amorphous In-Ga oxide (In:Ga = 3:1), O atom (bonded to 3 In at 2.03 to 2.21 Å), defect-free, quenched sample 3 by DFT-r2SCAN (remark: such values missed their lab check; a learned potential made the glass) -> oxygen-17 quadrupolar coupling C_Q 4.35 MHz, quadrupole asymmetry parameter η 0.78
non-polar orthorhombic (Pbcn) HfO2 with uncompensated vacancies on 1.56% of the O sites, clamped to the polar phase's (001) plane at -2% biaxial strain, in its own lowest orientation, Hf32O63 cell by HSE06 on r²SCAN+rVV10 geometries (remark: not checked against measurements) -> top of the occupied states relative to that of the polar orthorhombic Pca2_1 film, anion-aligned 0.08 eV, E_CBM − E_CBM(polar Pca21 film), aligned at the anions 0.14 eV
GeBr₂ + I⁺ dissociation channel of isolated GeBr₂I⁺ by ωB97M-V//ωB97X-D3(BJ) (remark: not checked against measurements) -> energy of dissociation at 0 K 3.13 eV
[Pb(H₂O)₆]²⁺ dissolved in water, distorted pentagonal pyramidal, singlet by B3LYP-D4/C-PCM with no outer waters -> internuclear distance between the most positively charged H and the O bonded to it 0.972 Å, ZPE correction 370.8 kJ mol⁻¹, coordination number of Pb 6